Simulation summary

Rh at a substitutional site (Rh_Si) in diamond cubic silicon (charge-neutral paramagnetic centers with 1 unpaired electron, N_def = 1×10^20 cm^-3) was studied in r²SCAN + T-matrix and Boltzmann transport (remark: this method missed its lab check; leaves out scattering by the defect's spin or reorientation; rough, as its electronic state depends on the k-points), where its mean phonon-defect scattering rate from the force-constant change alone (1 THz) equals 2.3 ns⁻¹, its mean phonon-defect scattering rate from the force-constant change alone (1.5 THz) equals 25 ns⁻¹, its mean phonon-defect scattering rate from the force-constant change alone (2 THz) equals 380 ns⁻¹, its mean phonon-defect scattering rate from the force-constant change alone (3 THz) equals 94 ns⁻¹, its mean phonon-defect scattering rate from the force-constant change alone (4 THz) equals 100 ns⁻¹ and its mean phonon-defect scattering rate from the force-constant change alone (6 THz) equals 98 ns⁻¹.
Within r²SCAN+rVV10 on rev-vdW-DF2 geometries, an ordered monolayer of the thiol C6H6S (R-SH → RS* + H*, R = phenyl, H* on a surface anion) on clean MgO(100) surface (packing density 3.25 molecules/nm², 2 per supercell) (remark: not checked against measurements; protons moved, so the layer isn't quite the equation's product) is found to have a reaction energy per molecule (from the uncoated surface and the gas, negative if favourable) of -1.00 eV.
Within rev-vdW-DF2, solid Pt(C10H5F7NO)2 (C10H5F7NO has SMILES [O-]C(=Cc1ccccn1)C(F)(F)C(F)(F)C(F)(F)F) (molecular crystal, space group P21/c, 2 formula units per primitive cell, hypothetical packing copied from the Pd analogue) (remark: this method missed its lab check on differences between like compounds) is found to have a change in zero-point energy on sublimation of -2.3 kJ/mol.
Within HSE, a Sn-for-As substitution (Sn_As) in ordered AlSb0.75As0.25 (#215) (ordered alloy) (remark: not checked against measurements) is found to have a highest stable charge of 0.00 e and a lowest stable charge of -1 e.
Within HISS, the S-C pair (S_C–C_i) in 4H-silicon carbide (#186) (at the h site of C, total magnetic moment 1 μ_B for q = +1 and 0 μ_B for q = 0, metastable configuration for q = +1) (remark: it has rearranged away from the named sites) is found to have a mass-weighted displacement ΔQ between the charge states (+1/0) of 4.47 amu^½ Å and a largest displacement of an atom between the charge states (+1/0) of 0.65 Å.
An O atom (bonded to 2 In and 2 Zn; 3.37 Å from the defect) at an O vacancy holding one H (charge -1; as H on metal; the missing O was bonded to 1 In, 1 Ga and 1 Zn; nearest metals Zn at 1.5 Å, In at 2.1 Å, Ga at 2.5 Å, Zn at 3.3 Å and Zn at 3.4 Å) in a-InGaZnO (In:Ga:Zn = 5:1:3) was studied in r²SCAN (remark: such values missed their lab check; a learned potential made the glass; it may ionize in a larger cell; metals trap two of the electrons, and in HSE06 such forms are almost never as stable as charge +1; the sign means little, as η is near 1), where its quadrupole coupling C_Q of ¹⁷O equals -1.74 MHz and its field-gradient asymmetry η equals 0.91.
Within GGA-PBEsol, Hf0.25Zr0.75O2 (polar orthorhombic Pca2₁) doped with Ga on 12.5% of the cation sublattice and charge-balanced by vacancies on 3.12% of O sites (σ = 0, single SQS configuration, Zr21Hf7Ga4O62) (remark: not checked against measurements; the polar phase is strongly distorted; uncertain, as one strain is very soft) is found to have a Hill bulk modulus of 182 GPa and a Hill shear modulus of 76 GPa.
Within GGA-PBEsol, a perovskite superlattice with SrZrO3 and BaZrO3 layered parallel to the (111) plane (alternating 3 and 1 cation planes, zero stress) (remark: not checked against measurements) is found to have an energy relative to 0.75 perovskite SrZrO3 + 0.25 perovskite BaZrO3 of 36.8 meV per formula unit.
the reaction Ta(CH3)Cl2* → TaCl2* + CH3* on N-terminated ε-TaN(10-11) was studied in rev-vdW-DF2, where its Ta-C distance in the transition state (breaking bond) equals 2.92 Å, its magnitude of the transition state's imaginary frequency (rigid slab) equals 163 cm-1, its net Bader charge on the adsorbate in the transition state equals -0.31 e and its zero-point correction to the forward barrier equals -0.01 eV.
Within r²SCAN, a Ga DB backed by three N atoms near the interface of SiO2 with the polar faces of Al0.25Ga0.75N (0.6 Å into the Al0.25Ga0.75N from interface 1, the metal face, (0001), of Al0.25Ga0.75N against SiO2, total charge 0, reaction: among the atoms of Ga• + NH3, a step that breaks N-H and forms Ga-H) (remark: one path at one site in one model; not checked against measurements) is found to have a reaction energy (final less initial state) of 1.27 eV.
Within HSE, an In vacancy near the interface of Al2O3 on In-terminated InP(001) (9.4 Å into the InP from interface 2, the lower cation-terminated (001) face of InP against Al2O3, at a site bonded to 4 P) (remark: one site in one model; this method missed its lab check) is found to have an isotropic P-31 hyperfine coupling of the atom with the most spin (charge state -2) of 295.1 MHz.
Within DD-PBE0 on HSE06 geometries, the Ca-W pair (Ca_Hf–W_Hf) in monoclinic hafnium oxide (charge -1, spin 1/2, about C1 symmetry, nucleus: O with 1 W at 1.91 Å, 1 Hf at 2.03 Å and 1 Ca at 2.22 Å, 1.91 Å from the atom with the most spin) (remark: the sign means little, as η is near 1) is found to have a quadrupole coupling eQVzz/h of ¹⁷O of 3.03 MHz.